First-principles data

At the r2SCAN+U level, BaNiCo2F8 (space group No. 2) shows an electron effective mass mn* (density of states) of 2.1 mₑ, a 300 K effective density of conduction-band states NC of 7.8e+19 cm⁻³, an energy separation to the next conduction band of the same spin of 0.13 eV, a mdh* of 18 mₑ, a valence band effective density of states Nv at room temperature of 2e+21 cm⁻³ and a spacing between the uppermost valence band and the next one of like spin of 0.00 eV.
According to r2SCAN, TmCo3P2 (space group Pmmn) has a DOS at EF of 0.43 per eV per atom.
At the r2SCAN level, NiCu2Zn2 (space group No. 65) shows a mean Bader effective charge QB of Ni of -0.24 e, a mean Bader effective charge QB of Cu of -0.07 e and a mean Bader effective charge QB of Zn of 0.19 e.
According to r2SCAN, Co6AlGe (space group No. 123) has a hyperbolic bandwidth of 0.00 eV and an average interband ε₂ between 800 and 2500 nm of 22.
At the r2SCAN level, YGeS3 (space group No. 14) shows an electron effective mass mn* (density of states) of 2.8 mₑ, a 300 K effective density of conduction-band states NC of 1.2e+20 cm⁻³, a splitting between the lowest and second-lowest conduction bands of 0.16 eV, a mh of 1.0 mₑ, a mdh* of 1.5 mₑ and a valence band effective density of states Nv at room temperature of 4.6e+19 cm⁻³.
At the r2SCAN + SOC level, Tl2HfBr4Cl2 (space group No. 12) shows a valence-band spin splitting of 0.00 meV, a VB spin-splitting coefficient α of 0.00 eV Å, a spin-splitting energy ΔE (CB) of 0.00 meV and a conduction-band spin-splitting constant α of 0.00 eV Å.
At the r2SCAN level, CoAsTe (space group No. 198) shows an energy separation ΔE to the next valence band of 0.33 eV.
At the r2SCAN level, Hf3Zr3MnTe2 (space group No. 189) shows a Hf atomic magnetic moment μ(Hf) of -0.07 μB, a Zr atomic magnetic moment μ(Zr) of 0.07 μB and a Mn atomic magnetic moment μ(Mn) of 2.55 μB.
According to r2SCAN, Ca3Zn4Al7 (space group No. 12) has a hyperbolic bandwidth of 0.00 eV and an average interband ε₂ between 800 and 2500 nm of 47.
According to r2SCAN+rVV10, C20H12ClNO4S (space group No. 2) has a 2p orbital population per C atom (occupied states) of 2.6, a DOS-weighted average of E − E_VBM over occupied C 2p states of -5.11 eV, a 1s orbital population per H atom (occupied states) of 0.7, a DOS-weighted average of E − E_VBM over occupied H 1s states of -5.77 eV, a 2p orbital population per O atom (occupied states) of 4.4 and a DOS-weighted average of E − E_VBM over occupied O 2p states of -4.01 eV.
At the r2SCAN+rVV10 level, BaCuBiSb (space group P4/nmm) shows a Re εr at 633 nm wavelength of 2.2 and an imaginary part of the dielectric function at 633 nm of 3.5.
At the r2SCAN level, ordered Hf2BiSb0.5As0.5 (space group No. 164) shows a Sb quadrupolar coupling magnitude of 37.9 MHz, a frequency of the uppermost Sb NQR line of 11.4 MHz, a zz component of the As electric-field-gradient tensor in its principal axis system of 0.20 ×10²¹ V/m², an asymmetry parameter η of the As EFG tensor of 0.00, an As quadrupolar coupling magnitude of 1.49 MHz and a frequency of the uppermost As NQR line of 0.743 MHz.